{"formula": "InGa3P4", "sg": "R3m", "case": "+1.5% biaxial strain in the (0001) plane", "xc": "HSE", "calculated smallest direct gap [eV]": 1.810}